First-principles data

* PbS2 (lead disulfide) (P6_3mc): SCAN (remark: doubtful: the gap is so narrow that the bands may be inverted) hole mass (harmonic mean over directions) 1.081 m_e
* Hf2Zr2S5Se3 (Pm): LDA hole mass (harmonic mean over directions) 0.257 m_e
* SrCu2O2 (I41/amd), +2% biaxial strain in the (001) plane: GGA-PBEsol hole mass (harmonic mean over directions) 0.730 m_e, energy relative to the unstrained cell 2.943 meV/atom, mean in-plane stress, positive in tension 1.767 GPa
* alpha-tungsten(VI) chloride, at 3 GPa: vdW-DF-C09 hole mass (harmonic mean over directions) 0.626 m_e
* SnWO5 (C2), uniaxial [010] strain of +2%: optPBE-vdW hole mass (harmonic mean over directions) 3.171 m_e
* RaAg2SiSe4 (I222): GGA-PBEsol hole mass (harmonic mean over directions) 0.321 m_e
* Sr2CdZnO2Se2 (P3m1), at the lattice parameters of Sr2CdZnO2S2: LAK hole mass (harmonic mean over directions) 0.544 m_e
* LaScO3 (lanthanum scandium oxide) (R-3c), at the lattice parameters of LaAlO3: r²SCAN hole mass (harmonic mean over directions) 0.795 m_e
* Na4LiI5 (R-3m), -1% biaxial strain in the (11-20) plane: GGA-PBEsol hole mass (harmonic mean over directions) 0.798 m_e, energy relative to the unstrained cell 0.676 meV/atom, mean in-plane stress, positive in tension -0.333 GPa
* CH4P2O (P-42_1m), at 3 GPa: r2SCAN+rVV10 hole mass (harmonic mean over directions) 1.016 m_e
* CsLiZrF6 (P312), under biaxial strain of -1.5% in the (0001) plane: r²SCAN hole mass (harmonic mean over directions) 2.256 m_e, energy relative to the unstrained cell 1.853 meV/atom, mean in-plane stress, positive in tension -0.789 GPa
* La2Zr2O7 (lanthanum zirconium oxide) (C2/m), under biaxial strain of +3% in the (001) plane: r²SCAN (remark: doubtful) hole mass (harmonic mean over directions) 1.968 m_e
* Li2HgGeS2Se2 (Fmm2), under biaxial strain of +2% in the (001) plane: WC (remark: doubtful) hole mass (harmonic mean over directions) 0.523 m_e
* B1 potassium fluoride: AM05 (remark: doubtful) hole mass (harmonic mean over directions) 2.829 m_e
* XeBr2 (xenon(II) bromide) (I4/mmm): r2SCAN+D3(BJ) (remark: doubtful) hole mass (harmonic mean over directions) 3.462 m_e
* Ga5Al3As8 (Amm2): r²SCAN hole mass (harmonic mean over directions) 0.177 m_e
* pyrite-type platinum dinitride, under biaxial strain of -1.6% in the (001) plane: r2SCAN+D3(BJ)+SOC (remark: doubtful) hole mass (harmonic mean over directions) 0.316 m_e
* K2TaNbO6 (Cm), [001] axis strained by +2%, remaining dimensions unchanged: HSE (remark: doubtful) hole mass (harmonic mean over directions) 1.630 m_e
* carbon dioxide-III, at 0.5 GPa: rVV10 hole mass (harmonic mean over directions) 2.625 m_e
* BaPb2Te3 (P-3m1): GGA-PBEsol hole mass (harmonic mean over directions) 0.258 m_e, shear modulus (Hill average) 21.91 GPa, Young's modulus (Hill average) 55.58 GPa, elastic constant C11 66.97 GPa, elastic constant C12 18.64 GPa
* ZrS2 (P63mc), -1% biaxial strain in the (0001) plane: r2SCAN+rVV10 hole mass (harmonic mean over directions) 0.798 m_e, energy relative to the unstrained cell 2.513 meV/atom, mean in-plane stress, positive in tension -1.707 GPa
* Rb2SnSe2O8 (R-3m): r²SCAN hole mass (harmonic mean over directions) 2.353 m_e, shear modulus (Hill average) 21.14 GPa, Young's modulus (Hill average) 54.60 GPa, elastic constant C11 72.13 GPa, elastic constant C12 32.62 GPa
* Mg2Hg2ZnSe5 (I-4m2): GGA-PBEsol hole mass (harmonic mean over directions) 0.179 m_e
* Ba2Bi2O5 (P2_1/c), at 4.5 GPa: N12 hole mass (harmonic mean over directions) 1.554 m_e
* C2I4O2Pt2 (C2/c), under biaxial strain of -2.25% in the (001) plane: rVV10 (remark: doubtful) hole mass (harmonic mean over directions) 1.951 m_e
* GaAlN2 (Cm): r²SCAN hole mass (harmonic mean over directions) 0.605 m_e
* Mg5B3O9F (Cm): GGA-PBEsol (remark: doubtful) hole mass (harmonic mean over directions) 4.105 m_e
* CdZn7Te8 (R3m): GGA-PBEsol hole mass (harmonic mean over directions) 0.282 m_e
* CaNb2S6 (C2/m): r²SCAN hole mass (harmonic mean over directions) 0.751 m_e, shear modulus (Hill average) 20.18 GPa, Young's modulus (Hill average) 52.90 GPa, Poisson's ratio (Hill average) 0.311, longitudinal speed of sound in a polycrystal 4.832 km/s
* BaLiSeF (P4/nmm): GGA-PBEsol hole mass (harmonic mean over directions) 0.823 m_e, shear modulus (Hill average) 26.45 GPa, Young's modulus (Hill average) 66.29 GPa, elastic constant C11 91.10 GPa, elastic constant C12 19.84 GPa
* Ga6Al2Se5S3 (P3m1): vdW-DF hole mass (harmonic mean over directions) 0.666 m_e
* Ge4Sb2Te7 (GST427) (R-3m): r2SCAN+rVV10 hole mass (harmonic mean over directions) 0.051 m_e